{"compound": "Ga4BaO7", "space_group": "P63/m", "method": "r2SCAN meta-GGA", "Raman shift of the strongest line [cm-1]": 454, "percent of the area under the Raman spectrum due to the strongest band": 24, "absolute Raman scattering efficiency of the strongest line [×10⁻⁹ per cm per sr]": 32, "total Raman scattering efficiency S [×10⁻⁹ per cm per sr]": 130, "isotropic average of the electronic dielectric tensor": 3.53}
{"compound": "SrSe3", "space_group": "P-421m", "method": "r2SCAN+rVV10 and r2SCAN", "Raman shift of the strongest line [cm-1]": 229, "percent of the area under the Raman spectrum due to the strongest band": 43, "absolute Raman scattering efficiency of the strongest line [×10⁻⁹ per cm per sr]": 18000, "total Raman scattering efficiency S [×10⁻⁹ per cm per sr]": 41000, "isotropic average of the electronic dielectric tensor": 8.02}
{"compound": "SnBaSi3O9", "space_group": "P-6c2", "method": "r2SCAN meta-GGA", "Raman shift of the strongest line [cm-1]": 526, "percent of the area under the Raman spectrum due to the strongest band": 27, "absolute Raman scattering efficiency of the strongest line [×10⁻⁹ per cm per sr]": 27, "total Raman scattering efficiency S [×10⁻⁹ per cm per sr]": 100, "isotropic average of the electronic dielectric tensor": 2.75}
{"compound": "CuNd3SiS7", "space_group": "P63", "method": "r2SCAN meta-GGA", "Raman shift of the strongest line [cm-1]": 398, "percent of the area under the Raman spectrum due to the strongest band": 23, "absolute Raman scattering efficiency of the strongest line [×10⁻⁹ per cm per sr]": 350, "total Raman scattering efficiency S [×10⁻⁹ per cm per sr]": 1500, "isotropic average of the electronic dielectric tensor": 6.78}
{"compound": "VGaMg2O6", "space_group": "R3", "method": "r2SCAN meta-GGA", "Raman shift of the strongest line [cm-1]": 120, "percent of the area under the Raman spectrum due to the strongest band": 27, "absolute Raman scattering efficiency of the strongest line [×10⁻⁹ per cm per sr]": 1100, "total Raman scattering efficiency S [×10⁻⁹ per cm per sr]": 4000, "isotropic average of the electronic dielectric tensor": 4.75}
{"compound": "SrAl2P2O8F2", "space_group": "P212121", "method": "r2SCAN meta-GGA", "Raman shift of the strongest line [cm-1]": 1033, "percent of the area under the Raman spectrum due to the strongest band": 17, "absolute Raman scattering efficiency of the strongest line [×10⁻⁹ per cm per sr]": 13, "total Raman scattering efficiency S [×10⁻⁹ per cm per sr]": 75, "isotropic average of the electronic dielectric tensor": 2.55}
{"compound": "Bi6HfO16P2", "space_group": "C2", "method": "r2SCAN meta-GGA", "Raman shift of the strongest line [cm-1]": 105, "percent of the area under the Raman spectrum due to the strongest band": 10, "absolute Raman scattering efficiency of the strongest line [×10⁻⁹ per cm per sr]": 120, "total Raman scattering efficiency S [×10⁻⁹ per cm per sr]": 1200, "isotropic average of the electronic dielectric tensor": 4.63}
{"compound": "ZnCd2Te2Se", "space_group": "Cmc21", "method": "r2SCAN+rVV10 and r2SCAN", "Raman shift of the strongest line [cm-1]": 123, "percent of the area under the Raman spectrum due to the strongest band": 42, "absolute Raman scattering efficiency of the strongest line [×10⁻⁹ per cm per sr]": 450, "total Raman scattering efficiency S [×10⁻⁹ per cm per sr]": 1100, "isotropic average of the electronic dielectric tensor": 7.15}
{"compound": "YKGeS4", "space_group": "P21", "method": "r2SCAN+rVV10 and r2SCAN", "Raman shift of the strongest line [cm-1]": 380, "percent of the area under the Raman spectrum due to the strongest band": 18, "absolute Raman scattering efficiency of the strongest line [×10⁻⁹ per cm per sr]": 380, "total Raman scattering efficiency S [×10⁻⁹ per cm per sr]": 2000, "isotropic average of the electronic dielectric tensor": 4.54}
{"compound": "In6Ba4O13", "space_group": "Iba2", "method": "r2SCAN meta-GGA", "Raman shift of the strongest line [cm-1]": 616, "percent of the area under the Raman spectrum due to the strongest band": 39, "absolute Raman scattering efficiency of the strongest line [×10⁻⁹ per cm per sr]": 390, "total Raman scattering efficiency S [×10⁻⁹ per cm per sr]": 1000, "isotropic average of the electronic dielectric tensor": 4.34}
{"compound": "ordered Hg0.5Zn0.5S", "space_group": "Cm", "method": "r2SCAN meta-GGA", "Raman shift of the strongest line [cm-1]": 65, "percent of the area under the Raman spectrum due to the strongest band": 28, "absolute Raman scattering efficiency of the strongest line [×10⁻⁹ per cm per sr]": 760, "total Raman scattering efficiency S [×10⁻⁹ per cm per sr]": 2700, "isotropic average of the electronic dielectric tensor": 7.09}
{"compound": "Cs3Ba4C3O9F5", "space_group": "P63mc", "method": "r2SCAN meta-GGA", "Raman shift of the strongest line [cm-1]": 1067, "percent of the area under the Raman spectrum due to the strongest band": 21, "absolute Raman scattering efficiency of the strongest line [×10⁻⁹ per cm per sr]": 18, "total Raman scattering efficiency S [×10⁻⁹ per cm per sr]": 84, "isotropic average of the electronic dielectric tensor": 2.54}
{"compound": "ZnGeO3 ilmenite", "method": "r2SCAN meta-GGA", "Raman shift of the strongest line [cm-1]": 708, "percent of the area under the Raman spectrum due to the strongest band": 61, "absolute Raman scattering efficiency of the strongest line [×10⁻⁹ per cm per sr]": 120, "total Raman scattering efficiency S [×10⁻⁹ per cm per sr]": 190, "isotropic average of the electronic dielectric tensor": 4.01}
{"compound": "HfSc2CaS6", "space_group": "R3", "method": "r2SCAN meta-GGA", "Raman shift of the strongest line [cm-1]": 112, "percent of the area under the Raman spectrum due to the strongest band": 18, "absolute Raman scattering efficiency of the strongest line [×10⁻⁹ per cm per sr]": 670, "total Raman scattering efficiency S [×10⁻⁹ per cm per sr]": 3700, "isotropic average of the electronic dielectric tensor": 6.80}
{"compound": "Cu2Sr5O8", "space_group": "I4/mmm", "method": "r2SCAN meta-GGA", "Raman shift of the strongest line [cm-1]": 576, "percent of the area under the Raman spectrum due to the strongest band": 65, "absolute Raman scattering efficiency of the strongest line [×10⁻⁹ per cm per sr]": 1700, "total Raman scattering efficiency S [×10⁻⁹ per cm per sr]": 2600, "isotropic average of the electronic dielectric tensor": 4.58}